According to WC, HfAu2 [I4/mmm, #139] (at a pressure of 3 GPa) has a volume of 17.9 Å³ per atom.

At the SevenNet-0 (machine-learned potential) level, Cd4HgO5 [I4/m, #87] shows an elastic constant C44 of 42.47 GPa, a Poisson's ratio (Hill average) of 0.368, a longitudinal speed of sound in a polycrystal of 4.521 km/s, a transverse speed of sound in a polycrystal of 2.063 km/s and an elastic Debye temperature of 287.6 K.

According to HSE06, GaAl4As5 [I-4m2, #119] (+2% axial strain along [110] at fixed cross-section) has a computed smallest direct gap of 2.082 eV, a hole mass (harmonic mean over directions) of 0.241 m_e, an energy relative to the unstrained cell of 2.984 meV/atom and a uniaxial stress, positive in tension of 2.269 GPa.

At the r2SCAN level, Ag2MgSnSe2Te2 [C2, #5] shows a formation energy of -0.48 eV per atom.

According to PBEsol, Fe4SiGe3 [Cm] (spins ferromagnetic) has a magnetic moment of 0.60 μB per atom.

According to r2SCAN, CuGaSi2O6 [R3, #146] (+2% (0001) biaxial strain, out-of-plane dimension fixed) has an energy relative to the unstrained cell of 12.82 meV/atom and a mean in-plane stress, positive in tension of 11.54 GPa.

At the r2SCAN+D3(BJ) level, C8O4Te2 [Pnnm, #58] ((001) in-plane biaxial strain of +3%) shows a volume of 17.0 Å³ per atom.

According to HSE06, Mg3BN3 [P4/mmm, #123] ((100) in-plane biaxial strain of +0.75%) (remark: without LO-TO splitting) has a highest zone-center phonon of 1784 cm⁻¹.